Calculated properties

compound & space group & case & functional & remark & result \\
\hline
L12 Co$_3$Ta & - & - & PBEsol+DMFT & - & largest local d moment surviving at long times in the paramagnet 0.213 μB; maximum instantaneous local moment of a d shell 1.439 μB \\
ordered Rb$_{0.8}$K$_{0.2}$F & I4/m, #87 & - & SevenNet-0 (machine-learned potential) & - & C44 12.18 GPa; ν (Hill average) 0.290; v$_L$ (polycrystal) 3.551 km/s; polycrystalline shear wave velocity 1.931 km/s; Debye temperature (elastic) 226.0 K \\
Fe$_5$MnNi & R3m, #160 & - & DFT (PBEsol) & doubtful & D(E) averaged from about 0.4 eV below to about 0.4 eV above E$_F$ 1.486 states/eV per atom; DOS spin polarization near E$_F$ 0.99 %; maximum site-projected spin moment 1.564 μB \\
SrCaMg4O6 & C2 & - & SevenNet-l3i5+D3(BJ) (machine-learned potential) & - & atomic volume 11.5 Å3/atom \\
Fe3Ir & R-3m & - & DFT (PBEsol) & - & magnetization M 2.14 μB/atom \\
AlIn$_6$Mg$_5$ & Immm, #71 & neutral point defect $\mathrm{V_{In}}$ (next to 1 Al, 4 In and 7 Mg), periodic cell with 36 atoms & DFT-LDA & - & D(E) averaged from about 0.4 eV below to about 0.4 eV above E$_F$ 0.406 states/eV per atom \\
AlGeLaPb & P3m1, #156 & - & SevenNet-0 (machine-learned potential) & - & heat of formation -0.35 eV/atom \\
Hf2Zr5TaN8 & P1 & C substituting for N (site 8 of 8), 1 in 16 & DFT (PBEsol) & - & substitutional energy 2.13 eV \\